Relaxed structures from a DFT study of interstitial Li at the As core of the Lomer edge dislocation in GaAs (F-43m)

They can include metastable forms and reference structures, such as a clean host or a free molecule. Learned potentials proposed many of the starting structures, and made any amorphous part.

The defect in the dipole's cell (As280Ga280Li, charge -2, net moment 1 μB), relaxed in r2SCAN:
561
Lattice="19.9079 -20.1493 -2.0116 19.9108 20.1493 1.9971 0 0 16.0337" pbc="T T T"
Ga 19.986 -17.99 0.004
As 22.072 -16.556 -0.002
As 18.134 -16.465 0.011
Ga 24.44 -12.282 -0.004
Ga 20.453 -12.239 -0.002
Ga 16.546 -12.148 -0.001
Ga 12.629 -11.992 -0.004
As 26.509 -10.887 -0.002
As 18.532 -10.758 -0.003
As 22.461 -10.807 -0.004
As 10.613 -10.685 -0.003
As 14.635 -10.687 -0.003
Ga 8.632 -6.684 -0.001
Ga 12.594 -6.684 -0.003
Ga 16.492 -6.572 -0.003
Ga 20.361 -6.48 -0.004
Ga 24.384 -6.463 -0.001
Ga 28.493 -6.403 -0.005
Ga 32.501 -6.378 -0.026
As 10.612 -5.37 -0.001
As 6.728 -5.232 -0.001
As 14.497 -5.232 -0.002
As 18.343 -5.042 -0.004
As 22.301 -5.031 -0.004
As 26.342 -4.978 0.001
As 34.683 -4.977 -0.003
Ga 9.401 -1.246 -0.001
Ga 11.832 -1.245 -0.001
Ga 5.578 -0.823 0.002
Ga 15.66 -0.822 -0.002
Ga 1.591 -0.736 0.004
Ga 19.658 -0.738 -0.003
Ga 23.673 -0.692 -0.002
Ga 37.421 -0.688 -0.005
Ga 27.647 -0.609 0.012
Ga 33.603 -0.511 0.012
As 30.48 -4.934 0.084
As 32.999 -1.926 1.936
As 19.582 -19.395 2.002
Ga 18.321 -15.068 2.017
Ga 22.273 -15.135 2.004
As 20.351 -13.655 2.007
As 24.356 -13.735 2.001
As 16.477 -13.524 2.003
Ga 18.529 -9.365 2.002
Ga 22.462 -9.36 2.001
Ga 26.507 -9.397 2.009
Ga 30.521 -9.386 2.001
Ga 10.613 -9.343 2.002
Ga 14.623 -9.342 2.001
As 8.605 -8.026 2.003
As 12.62 -8.025 2.002
As 16.573 -7.941 2.002
As 20.466 -7.904 2.001
As 24.464 -7.931 2
As 28.494 -7.891 2.016
Ga 10.615 -4.037 2.003
Ga 6.85 -3.871 2.004
Ga 14.38 -3.87 2.002
Ga 18.14 -3.628 1.999
Ga 22.09 -3.594 1.997
Ga 26.173 -3.48 1.992
Ga 34.883 -3.484 1.982
As 8.793 -2.519 2.003
As 12.436 -2.519 2.004
As 5.136 -2.215 2.005
As 16.094 -2.215 2.001
As 20.015 -2.144 1.999
As 23.994 -2.114 1.996
As 37.061 -2.108 1.989
As 28.093 -1.974 1.98
Ga 8.198 1.912 2.007
Ga 13.039 1.912 2.004
Ga 4.079 2.105 2.01
Ga 17.161 2.103 2.002
Ga 21.167 2.153 2.002
Ga 25.085 2.229 2.005
Ga 36.006 2.273 2.038
Ga 28.794 2.652 1.994
Ga 32.262 2.65 1.985
As 10.618 3.111 2.006
As 6.258 3.471 2.007
As 14.979 3.47 2.004
As 19.077 3.59 2.002
As 23.035 3.657 2.002
As 26.769 3.918 1.996
As 34.284 3.923 1.997
As 30.529 4.254 1.989
Ga 8.604 7.725 2.006
Ga 12.627 7.727 2.005
Ga 16.699 7.87 2.004
Ga 20.689 7.905 2.001
Ga 24.593 7.999 1.997
Ga 28.509 8.156 1.995
As 10.614 9.245 2.008
As 14.627 9.267 2.007
As 18.679 9.341 2.003
As 22.607 9.39 1.998
As 26.502 9.46 1.997
Ga 24.644 13.577 1.997
Ga 16.742 13.691 2.006
Ga 20.772 13.67 2.001
As 18.83 15.121 2.001
As 22.792 15.107 1.999
Li 30.495 -3.236 2.067
As 30.523 -4.892 3.946
Ga 19.964 -17.999 4.007
As 22.056 -16.563 4.004
As 18.096 -16.494 4.011
Ga 24.438 -12.284 4.008
Ga 20.454 -12.236 4.009
Ga 16.543 -12.147 4.007
Ga 12.626 -11.991 4.006
As 26.508 -10.893 4.009
As 18.53 -10.758 4.006
As 22.462 -10.806 4.005
As 10.612 -10.683 4.006
As 14.633 -10.687 4.006
Ga 8.632 -6.684 4.008
Ga 12.595 -6.682 4.006
Ga 16.495 -6.57 4.006
Ga 20.369 -6.477 4.003
Ga 24.397 -6.458 3.999
Ga 28.526 -6.374 4.028
Ga 32.518 -6.373 4.027
As 10.613 -5.37 4.007
As 6.727 -5.232 4.008
As 14.5 -5.231 4.006
As 18.349 -5.041 4.003
As 22.314 -5.029 3.999
As 26.367 -4.977 3.985
As 34.676 -4.97 3.983
Ga 9.399 -1.245 4.008
Ga 11.831 -1.243 4.008
Ga 5.565 -0.824 4.011
Ga 15.666 -0.823 4.006
Ga 1.561 -0.738 4.012
Ga 19.672 -0.74 4.005
Ga 23.7 -0.696 3.999
Ga 37.352 -0.692 3.996
Ga 27.724 -0.624 3.96
Ga 33.319 -0.612 3.963
As 7.759 0.529 4.01
As 13.472 0.529 4.007
As 3.696 0.698 4.012
As 17.537 0.698 4.005
As 21.56 0.751 4.004
As 25.568 0.85 4.011
As 35.49 0.858 4.01
As 29.273 1.307 3.995
As 31.774 1.315 3.993
Ga 10.618 4.64 4.011
Ga 6.414 4.915 4.012
Ga 14.821 4.915 4.008
Ga 18.87 5.012 4.007
Ga 22.831 5.063 4.007
Ga 26.677 5.29 4
Ga 34.371 5.295 3.999
Ga 30.526 5.555 3.994
As 8.586 6.218 4.011
As 12.648 6.218 4.01
As 16.786 6.415 4.008
As 20.798 6.485 4.006
As 24.663 6.622 4.002
As 28.517 6.822 3.998
As 32.532 6.826 3.999
Ga 14.621 10.766 4.013
Ga 18.674 10.79 4.007
Ga 22.607 10.784 4.003
Ga 26.513 10.806 4.001
As 16.67 12.223 4.008
As 20.67 12.245 4.005
As 24.563 12.208 4.002
As 12.628 12.276 4.014
Ga 23.002 16.521 4.003
Ga 19.054 16.556 4.003
As 21.13 18.007 4.003
Ga 30.519 -3.476 5.95
As 19.561 -19.402 6.008
Ga 18.31 -15.08 6.007
Ga 22.266 -15.141 6.007
As 20.343 -13.663 6.007
As 24.349 -13.743 6.006
As 16.474 -13.525 6.009
Ga 18.53 -9.363 6.009
Ga 22.464 -9.358 6.007
Ga 26.503 -9.402 6.015
Ga 30.524 -9.4 6.013
Ga 10.613 -9.341 6.01
Ga 14.624 -9.34 6.009
As 8.604 -8.025 6.012
As 12.621 -8.024 6.01
As 16.575 -7.939 6.01
As 20.469 -7.902 6.008
As 24.468 -7.927 6.003
As 28.499 -7.896 6.014
Ga 10.614 -4.036 6.011
Ga 6.844 -3.87 6.012
Ga 14.385 -3.868 6.011
Ga 18.156 -3.627 6.007
Ga 22.128 -3.597 6.002
Ga 26.227 -3.526 5.986
Ga 34.821 -3.521 5.986
As 8.79 -2.519 6.011
As 12.437 -2.519 6.012
As 5.124 -2.217 6.014
As 16.105 -2.216 6.009
As 20.04 -2.148 6.007
As 24.051 -2.119 6.001
As 36.997 -2.115 5.997
As 28.213 -2.029 5.97
As 32.833 -2.026 5.97
Ga 8.191 1.91 6.014
Ga 13.042 1.911 6.011
Ga 4.066 2.1 6.017
Ga 17.167 2.1 6.01
Ga 21.176 2.148 6.009
Ga 25.1 2.216 6.013
Ga 35.953 2.221 6.013
Ga 28.793 2.656 5.99
Ga 32.258 2.659 5.99
As 10.617 3.108 6.013
As 6.25 3.468 6.014
As 14.983 3.468 6.011
As 19.084 3.587 6.01
As 23.046 3.65 6.012
As 26.769 3.919 6.004
As 34.281 3.922 6.003
As 30.524 4.26 6.001
Ga 8.605 7.724 6.017
Ga 12.628 7.726 6.016
Ga 16.699 7.869 6.013
Ga 20.688 7.907 6.009
Ga 24.594 7.998 6.007
Ga 28.51 8.156 6.002
As 10.616 9.244 6.015
As 14.628 9.265 6.014
As 18.679 9.342 6.011
As 22.608 9.39 6.008
As 26.503 9.46 6.005
Ga 24.643 13.578 6.006
Ga 16.741 13.696 6.007
Ga 20.769 13.673 6.009
As 18.825 15.123 6.006
As 22.789 15.107 6.007
Ga 19.964 -17.999 8.009
As 22.056 -16.564 8.01
As 18.098 -16.493 8.005
Ga 24.432 -12.291 8.009
Ga 20.452 -12.239 8.008
Ga 16.543 -12.148 8.011
Ga 12.628 -11.989 8.012
As 26.503 -10.903 8.008
As 18.53 -10.759 8.012
As 22.46 -10.809 8.007
As 10.613 -10.683 8.014
As 14.634 -10.686 8.013
Ga 8.631 -6.683 8.016
Ga 12.596 -6.682 8.014
Ga 16.496 -6.569 8.014
Ga 20.369 -6.477 8.011
Ga 24.385 -6.47 8.007
Ga 28.471 -6.389 8.009
Ga 32.575 -6.385 8.01
As 10.613 -5.369 8.016
As 6.726 -5.231 8.016
As 14.501 -5.231 8.015
As 18.352 -5.041 8.012
As 22.317 -5.029 8.009
As 26.357 -4.977 8.003
As 34.688 -4.97 8.006
As 30.524 -4.857 8.025
Ga 9.397 -1.244 8.015
Ga 11.831 -1.243 8.016
Ga 5.556 -0.825 8.018
Ga 15.673 -0.824 8.013
Ga 1.544 -0.742 8.019
Ga 19.686 -0.743 8.011
Ga 23.726 -0.703 8.006
Ga 27.819 -0.651 7.983
Ga 37.322 -0.699 8.003
Ga 33.227 -0.65 7.992
As 7.754 0.527 8.017
As 13.476 0.527 8.014
As 3.684 0.695 8.019
As 17.546 0.695 8.012
As 21.577 0.745 8.01
As 25.613 0.819 8.006
As 35.437 0.826 8.005
As 29.279 1.326 8.004
As 31.771 1.328 8.003
Ga 10.617 4.635 8.018
Ga 6.41 4.91 8.018
Ga 14.823 4.912 8.015
Ga 18.873 5.01 8.013
Ga 22.832 5.062 8.012
Ga 26.681 5.289 8.008
Ga 34.368 5.294 8.006
Ga 30.523 5.556 8.006
As 8.585 6.211 8.018
As 12.648 6.213 8.017
As 16.788 6.411 8.015
As 20.799 6.484 8.012
As 24.665 6.62 8.01
As 28.516 6.824 8.008
As 32.53 6.825 8.007
Ga 14.637 10.751 8.025
Ga 18.675 10.79 8.014
Ga 22.607 10.785 8.011
Ga 26.513 10.806 8.009
As 16.671 12.226 8.012
As 20.669 12.247 8.013
As 24.563 12.209 8.01
As 12.64 12.256 8.026
Ga 22.983 16.522 8.011
Ga 19.012 16.555 8.009
As 21.1 18.003 8.011
As 19.583 -19.395 10.015
Ga 18.318 -15.072 10.003
Ga 22.269 -15.14 10.013
As 20.349 -13.658 10.011
As 24.351 -13.742 10.014
As 16.477 -13.524 10.015
Ga 18.529 -9.365 10.015
Ga 22.457 -9.366 10.012
Ga 26.492 -9.413 10.006
Ga 10.613 -9.342 10.019
Ga 14.624 -9.342 10.017
As 8.605 -8.026 10.02
As 12.621 -8.025 10.018
As 16.574 -7.94 10.017
As 20.466 -7.904 10.014
As 24.46 -7.935 10.01
As 28.491 -7.904 10.002
Ga 10.614 -4.036 10.02
Ga 6.843 -3.869 10.02
Ga 14.385 -3.869 10.019
Ga 18.156 -3.628 10.017
Ga 22.127 -3.599 10.016
Ga 26.218 -3.535 10.015
Ga 34.821 -3.525 10.021
Ga 30.514 -3.375 10.027
As 8.79 -2.519 10.019
As 12.437 -2.519 10.02
As 5.123 -2.217 10.023
As 16.105 -2.216 10.018
As 20.041 -2.149 10.016
As 24.051 -2.119 10.015
As 36.994 -2.114 10.014
As 28.206 -2.024 10.014
As 32.839 -2.011 10.037
Ga 8.191 1.908 10.021
Ga 13.042 1.909 10.018
Ga 4.066 2.099 10.022
Ga 17.168 2.099 10.015
Ga 21.178 2.147 10.012
Ga 25.105 2.209 10.003
Ga 35.956 2.224 9.994
Ga 28.792 2.65 10.02
Ga 32.259 2.659 10.014
As 10.617 3.105 10.02
As 6.249 3.466 10.021
As 14.984 3.466 10.018
As 19.086 3.585 10.016
As 23.049 3.646 10.01
As 26.771 3.916 10.012
As 34.282 3.922 10.009
As 30.522 4.257 10.011
Ga 8.603 7.716 10.023
Ga 12.63 7.718 10.022
Ga 16.705 7.862 10.021
Ga 20.689 7.907 10.015
Ga 24.594 7.999 10.012
Ga 28.51 8.158 10.012
As 10.616 9.236 10.023
As 14.633 9.255 10.023
As 18.679 9.342 10.017
As 22.608 9.39 10.014
As 26.503 9.461 10.013
Ga 24.641 13.579 10.014
Ga 16.752 13.685 10.018
Ga 20.768 13.673 10.017
As 18.821 15.124 10.017
As 22.786 15.108 10.016
Ga 19.983 -17.992 12.016
As 22.069 -16.558 12.019
As 18.129 -16.469 12.01
Ga 24.434 -12.288 12.016
Ga 20.451 -12.241 12.018
Ga 16.545 -12.148 12.02
Ga 12.629 -11.993 12.022
As 26.505 -10.897 12.015
As 18.531 -10.759 12.02
As 22.459 -10.809 12.018
As 10.613 -10.686 12.023
As 14.635 -10.688 12.021
Ga 8.631 -6.684 12.024
Ga 12.594 -6.683 12.022
Ga 16.493 -6.571 12.021
Ga 20.362 -6.48 12.019
Ga 24.371 -6.477 12.016
Ga 28.439 -6.424 12.006
Ga 32.579 -6.398 12.028
As 10.612 -5.37 12.024
As 6.727 -5.232 12.024
As 14.498 -5.231 12.022
As 18.346 -5.042 12.021
As 22.305 -5.031 12.021
As 26.334 -4.985 12.024
As 34.692 -4.962 12.038
As 30.489 -4.933 11.971
Ga 9.399 -1.245 12.023
Ga 11.831 -1.244 12.024
Ga 5.565 -0.824 12.026
Ga 15.666 -0.823 12.021
Ga 1.562 -0.739 12.026
Ga 19.672 -0.741 12.018
Ga 23.7 -0.698 12.017
Ga 37.356 -0.692 12.014
Ga 27.745 -0.631 12.02
Ga 33.329 -0.587 12.033
As 7.759 0.528 12.026
As 13.472 0.528 12.023
As 3.696 0.698 12.027
As 17.537 0.697 12.02
As 21.561 0.75 12.018
As 25.577 0.838 12.009
As 35.498 0.863 12.001
As 29.276 1.307 12.024
As 31.777 1.324 12.02
Ga 10.618 4.633 12.024
Ga 6.411 4.909 12.025
Ga 14.824 4.909 12.023
Ga 18.874 5.008 12.02
Ga 22.832 5.062 12.012
Ga 26.678 5.292 12.014
Ga 34.372 5.295 12.012
Ga 30.526 5.558 12.014
As 8.585 6.209 12.025
As 12.649 6.21 12.025
As 16.79 6.408 12.023
As 20.799 6.483 12.017
As 24.663 6.622 12.016
As 28.516 6.824 12.015
As 32.533 6.826 12.013
Ga 10.614 10.744 12.026
Ga 14.638 10.751 12.023
Ga 18.677 10.787 12.023
Ga 22.608 10.784 12.018
Ga 26.513 10.806 12.017
As 16.673 12.225 12.025
As 20.669 12.246 12.02
As 24.563 12.209 12.018
As 12.634 12.266 12.027
Ga 22.982 16.522 12.021
Ga 19.01 16.554 12.024
As 21.098 18.002 12.022
As 19.622 -19.384 14.027
Ga 18.319 -15.071 14.026
Ga 22.274 -15.136 14.025
As 20.351 -13.657 14.025
As 24.356 -13.736 14.025
As 16.478 -13.523 14.026
Ga 18.529 -9.366 14.025
Ga 22.458 -9.363 14.024
Ga 26.495 -9.407 14.018
Ga 30.516 -9.404 14.019
Ga 10.613 -9.343 14.027
Ga 14.624 -9.343 14.026
As 8.605 -8.026 14.028
As 12.621 -8.026 14.026
As 16.573 -7.941 14.026
As 20.465 -7.904 14.024
As 24.46 -7.931 14.026
As 28.487 -7.904 14.022
Ga 10.614 -4.037 14.028
Ga 6.85 -3.871 14.029
Ga 14.378 -3.87 14.027
Ga 18.134 -3.629 14.026
Ga 22.073 -3.599 14.027
Ga 30.298 -3.586 14.029
Ga 26.102 -3.526 14.034
As 8.793 -2.519 14.028
As 12.435 -2.519 14.028
As 5.138 -2.214 14.032
As 16.091 -2.214 14.027
As 20.006 -2.144 14.026
As 23.971 -2.113 14.026
As 37.076 -2.103 14.025
As 28.027 -2.014 14.021
Ga 8.197 1.91 14.03
Ga 13.04 1.911 14.027
Ga 4.077 2.103 14.03
Ga 17.162 2.101 14.025
Ga 21.169 2.151 14.022
Ga 25.086 2.231 14.009
Ga 35.997 2.268 13.986
Ga 28.794 2.659 14.025
Ga 32.26 2.659 14.03
As 10.618 3.108 14.03
As 6.257 3.469 14.031
As 14.98 3.468 14.028
As 19.08 3.588 14.025
As 23.036 3.657 14.017
As 26.769 3.921 14.017
As 34.284 3.925 14.017
As 30.527 4.261 14.018
Ga 8.601 7.717 14.028
Ga 12.63 7.718 14.028
Ga 16.704 7.863 14.025
Ga 20.69 7.904 14.023
Ga 24.593 7.998 14.021
Ga 28.509 8.156 14.02
As 10.614 9.236 14.029
As 14.631 9.257 14.026
As 18.68 9.339 14.026
As 22.608 9.39 14.022
As 26.503 9.46 14.021
Ga 24.643 13.578 14.022
Ga 16.751 13.687 14.033
Ga 20.771 13.671 14.025
As 18.827 15.123 14.03
As 22.789 15.108 14.025
Ga 34.925 -3.499 14.052
As 33.07 -1.902 14.067
Ga 30.829 -1.718 15.796
As 7.766 0.531 16.035
As 13.469 0.531 16.032
As 3.714 0.703 16.038
As 17.529 0.7 16.03
As 21.544 0.756 16.029
As 25.53 0.87 16.018
As 35.637 0.95 16.033
As 29.264 1.308 16.019
As 31.803 1.293 16.017
Ga 10.617 4.638 16.034
Ga 6.414 4.913 16.035
Ga 14.821 4.913 16.032
Ga 18.87 5.011 16.03
Ga 22.831 5.064 16.027
Ga 26.677 5.289 16.025
Ga 34.377 5.293 16.025
Ga 30.525 5.558 16.023
As 8.586 6.216 16.036
As 12.648 6.216 16.035
As 16.786 6.414 16.033
As 20.797 6.484 16.029
As 24.663 6.622 16.026
As 28.515 6.823 16.024
As 32.535 6.823 16.023
Ga 14.637 10.749 16.029
Ga 18.677 10.787 16.031
Ga 22.608 10.784 16.027
Ga 26.513 10.805 16.026
As 12.635 12.248 16.034
As 16.673 12.221 16.035
As 20.67 12.245 16.029
As 24.564 12.208 16.026
Ga 23.004 16.521 16.029
Ga 19.064 16.555 16.035
As 21.135 18.009 16.031
